At the HSE06 level, cotunnite HfO2 in Pnma shows a theoretical energy band gap of 4.98 eV. In experiments on HfO2 (monoclinic, P21/c), the band gap is 5.8 eV. According to r2SCAN, Li5PS4Cl2 in Amm2 has a density of 1.97 g/cm3, a decomposition energy (negative if stable) of 19 meV atom⁻¹ and an E_coh of 3.54 eV per atom. At the DD-r2SCANH with spin-orbit coupling level, Ag2O (argentous oxide) in Fd-3m shows a theoretical energy band gap of 3.84 eV. Experimentally, Ag2O (Pn-3m) has a band gap of 1.4 eV. At the r2SCAN level, InRhVO6 in P-1 shows a density of 5.17 g/cm3, a decomposition energy (negative if stable) of 127 meV atom⁻¹ and an E_coh of 5.00 eV per atom.